rVV10 gives monoclinic PtSnSeS2 (C2/m, #12) ((010) plane strained biaxially by -0.75%) a minimum optical phonon frequency ω_min at the Γ point (imaginary modes negative) of 26.38 cm^-1.